Computed values

Ba2Li4S5SeSn2Te2 in Cm, no. 8 / HSE06 hybrid DFT / theoretical minimum direct energy gap 2.601 eV
Te2Zr in P63mc, no. 186 / r2SCAN+D3(BJ) / bulk modulus B_0 25 GPa
LaMgGa4 in P6/mmm / PET-OMAD-S (machine-learned potential) / wavenumber of the lowest-lying optical phonon at the Brillouin zone centre (negative if imaginary) 26.16 cm-1
H6RaSn in R-3, no. 148 / HSE06 hybrid DFT / formation enthalpy -0.03 eV/atom